Simulation summary

Crystal; Space group; Method; Lowest optical phonon at the zone centre (negative if imaginary) [cm⁻¹]
CdZn4Te5; R3m, #160; Stillinger-Weber (force field); 30.42